DFT results

PBE predicts that the (001) surface of Hf2TiC3 [Immm] (9.6 Å film) (remark: doubtful: it includes the strain energy of another functional's geometry) has a surface energy γ of 3.62 J/m².
PBE predicts that a (001) slab of TiO<sub>2</sub> (titanium(IV) oxide) (thickness ≈ 9 Å, S substituted for the outermost O) has an E<sub>vac</sub> − E<sub>CBM</sub> of 5.50 eV.
PW91 predicts that B11 TiCu(100) surface (9.4 Å thick) has a work function of 3.06 eV.
r²SCAN predicts that N incorporated on the C sublattice (next to 6 Nb) in HfNbAlC [#164] (sublattice concentration 1/8) has an electronic density of states near the Fermi level (within about 0.4 eV) of 0.338 states/eV per atom.
r²SCAN predicts that a neutral Ga-on-Y antisite (site 3 of 3) in ordered Y<sub>3</sub>Sc<sub>0.5</sub>Ga<sub>0.5</sub>N<sub>4</sub> [#12] (simulation box of 32 atoms) has a mean outward NN displacement Δr around the defect of -0.085 Å and a largest atomic shift in the host crystal of 0.588 Å.
LDA gives W<sub>4</sub>PS<sub>5</sub>Se<sub>2</sub> [#8] (far configuration) (remark: doubtful: it includes the strain energy of another functional's geometry) an energy change ΔE on forming the pair from isolated defects of 0.091 eV.
PBE predicts that Nb<sub>3</sub>Co<sub>8</sub>(100) surface [#12] (4.0 Å thick) has a net magnetic moment μ of 0.55 Bohr magnetons per atom.
HSEsol predicts that an isolated sheet of GeSb<sub>2</sub>Se<sub>2</sub>Te<sub>2</sub> [#160] (layer number N = 1) (remark: doubtful) has a VBM depth below vacuum of 5.06 eV.
PBE predicts that a neutral N interstitial defect in PtCuAl<sub>3</sub> [#156] (30-atom cell, μ<sub>i</sub> = μ<sub>i</sub>(pure element)) (remark: doubtful: it includes the strain energy of another functional's geometry) has a defect formation enthalpy ΔH<sub>f</sub> of -0.03 eV.
PBE gives HfGe<sub>2</sub>N<sub>4</sub> [#160] a computed max. energy gap near E<sub>F</sub> of 1.044 eV and a computed E<sub>gap</sub> (HOMO-LUMO) of 1.044 eV.
SevenNet-l3i5 (machine-learned potential) gives TaVSe<sub>8</sub> [#89] an average volume per atom of 22.9 Å^3/atom.
PBEsol predicts that LiAgCl<sub>2</sub> [#59] has a CBM effective mass of 0.38 m₀.